orthorhombic Mo2VReTe8 (Imm2), neutral antisite Re on the Mo sublattice (Re_Mo), simulation box of 24 atoms by r²SCAN+rVV10 (remark: doubtful) → net spin magnetization integrated over the cell 0.250 Bohr magnetons, maximum spin magnetic moment on a single atom 1.098 Bohr magnetons
tetragonal SrMoNiP2(1 0 0) surface (I-4m2), 3.9 Å thick by PET-OMat-S (machine-learned potential) → surface energy σ 1.2 J/m^2
orthorhombic SrSnO3 (Imma), Rb on the Sr site (RbSr), sublattice concentration 1/6 by SCAN (remark: doubtful: it includes the strain energy of another functional's geometry) → energy of substitution 5.3 eV
Ga3AlN3P (Pm), Si substituting for N (site 1 of 3), 1 in 12 by r²SCAN0 → net spin magnetization integrated over the cell 0.998 Bohr magnetons, maximum spin magnetic moment on a single atom 0.189 Bohr magnetons
Ru4CoAl5 (P4/mmm), (110) surface, 8.3 Å film by r²SCAN+rVV10 → density of electronic states g(E) within roughly 0.2 eV on either side of the Fermi level 0.880 states/eV per atom
monoclinic V6Mo2Mn(0 1 0) surface (C2/m), 6.4 Å thick by DFT-HSE06 → calculated band gap Eg 0.0 eV
TiNb3CN3 (R3m) by SevenNet-0 (machine-learned potential) → bulk elastic modulus 284 GPa
Ti5Sb3, (101) slab, around 7 Å in thickness by DFT-r2SCAN → E_vac − EF 4.0 eV